Computed values

crystal & case & functional & remark & energy of the saddle point relative to the starting site (without zero-point energy) [eV] \\
\hline
outward F diffusion at the Si-terminated h-MoSi2(10-11) surface & F coverage 5.6 nm⁻² (4 per cell), least strongly bound atom, lowest-energy site at depth 2.15–4.3 Å → lowest-energy subsurface site at depth ≤ 2.15 Å, others stay on the surface & r2SCAN+rVV10 on rescaled rev-vdW-DF2 geometries & not checked against measurements; metastable, as a structure with a displaced host atom lies lower; the saddle leads to a state with a displaced host atom; not the effective barrier, as the route passes a lower minimum that would trap the atom & 0.20 \\
P out-diffusion at the Si/Ti-terminated C54-TiSi2(131) surface & axes a < b < c, 1.4 P atoms/nm², from its most stable site 2.15 to 4.3 Å deep to that up to 2.15 Å deep & BEEF-vdW on rescaled rev-vdW-DF2 geometries & not checked against measurements; metastable, as a structure with a displaced host atom lies over 1 eV lower; the saddle leads to a state with a displaced host atom; not the effective barrier, as the route passes a lower minimum that would trap the atom & 0.07 \\
outward migration of atomic fluorine at the aluminum-terminated (100) surface of RuAl & F coverage 5.6 nm⁻² (4 per cell), least strongly bound atom, lowest-energy site at depth 2.15–4.3 Å → lowest-energy subsurface site at depth ≤ 2.15 Å, others stay on the surface & BEEF-vdW on rescaled rev-vdW-DF2 geometries & not checked against measurements; the shallow and deep sites lie at nearly one depth; the saddle leads to a state with another adatom moved; not the effective barrier, as the route passes a lower minimum that would trap the atom & 0.12 \\
inward diffusion of N at the Ni/Si-terminated NiSi(010) surface & axes b < a < c, the most weakly bound atom of an adsorbed layer of 5.2 N atoms/nm² (3 per cell), with the others left on the surface, from its most stable site up to 2.15 Å deep to that 2.15 to 4.3 Å deep & BEEF-vdW on rescaled rev-vdW-DF2 geometries & not checked against measurements; not the effective barrier, as the route passes a lower minimum that would trap the atom & 1.37 \\
F diffusing outward at the Al-terminated γ-phase TiAl(110) surface & indices of the four-atom cell, the most weakly bound atom of an adsorbed layer of 4.4 F atoms/nm² (3 per cell), with the others left on the surface, from its most stable site 2.15 to 5 Å deep to that up to 2.15 Å deep & r2SCAN+rVV10 on rescaled rev-vdW-DF2 geometries & not checked against measurements; the slab may have a lower magnetic state; not the effective barrier, as the route passes a lower minimum that would trap the atom & 0.55 \\